Calculated properties

[r²SCAN shifted to the HSE06 gap] AgVF6 in R-3m: onset of direct absorption at 1 per μm = 3.01 eV, calculated onset above band gap = 0.01 eV, onset of direct absorption at 10 per μm = 3.07 eV, direct absorption at 589 nm = 0.00 per μm, efficiency of an ideal solar cell 0.5 μm thick by direct absorption = 4.1 %